Within HSE06 band edges on the r²SCAN+rVV10 line-up, a shorted metal-ferroelectric-metal structure of Pca2_1 Hf₀.₅Zr₀.₅O₂(001) with W(110) as top and bottom electrodes (8-cation-layer ordered-alloy film, bcc-W electrodes strained to the film lattice, monodomain, sharp interfaces, P relative to cubic fluorite, topmost cation layer fully substituted with Y, 1/2 O vacancies at the top interface per cation in that layer, P pointing toward the top electrode) (remark: this method missed its lab check) is found to have an electron barrier height for polarization directed away from the interface of 1.83 eV, an electron Schottky barrier height with polarization pointing toward the interface of 1.44 eV, a Φp (P pointing away from the interface) of 3.91 eV and a hole barrier Φh at the interface with positive bound polarization charge of 4.30 eV.
a shorted capacitor of polar (Pca21) Hf0.5Zr0.5O2 (111) between Ru(0001) electrodes (6 cation planes thick, ordered alloy, hcp Ru strained to fit the film, abrupt single-domain model, polarization counted from cubic fluorite, with Y in place of all the outermost cations and 1/2 O removed for each outermost cation at its top interface, polarized toward the top interface) was studied in r²SCAN+rVV10 (remark: the same calculation in HSE06 missed its lab check), where its electron barrier height for polarization directed away from the interface equals 1.77 eV, its electron Schottky barrier height with polarization pointing toward the interface equals 2.05 eV, its Φp (P pointing away from the interface) equals 2.76 eV and its hole barrier Φh at the interface with positive bound polarization charge equals 2.47 eV.
the short-circuited TiN(111)/Pca2_1-Hf₀.₅Zr₀.₅O₂(001)/TiN(111) heterostructure with each electrode terminated by its Ti plane (8 cation planes thick, ordered alloy, rock-salt TiN strained to fit the film, abrupt single-domain model, polarization counted from cubic fluorite, with 1/2 O removed for each outermost cation at its top interface, polarized away from the top interface) was studied in r²SCAN+rVV10 (remark: the same calculation in HSE06 missed its lab check; the film became distorted at an interface), where its electron barrier height for polarization directed away from the interface equals 1.04 eV, its electron Schottky barrier height with polarization pointing toward the interface equals 0.52 eV, its Φp (P pointing away from the interface) equals 3.54 eV and its hole barrier Φh at the interface with positive bound polarization charge equals 4.06 eV.
a tetragonal PbTiO₃(001) thin film (space group P4mm) with platinum (001) top and bottom electrodes shorted together (17 cation planes thick, ending in TiO2, fcc Pt strained to fit the film, abrupt single-domain model, with Nb in place of all the outermost cations at its top interface, polarized toward the top interface) was studied in LDA on r²SCAN+rVV10 geometries (remark: the same calculation in HSE06 missed its lab check), where its electron barrier height for polarization directed away from the interface equals 0.67 eV, its electron Schottky barrier height with polarization pointing toward the interface equals 0.48 eV, its Φp (P pointing away from the interface) equals 0.97 eV and its hole barrier Φh at the interface with positive bound polarization charge equals 1.15 eV.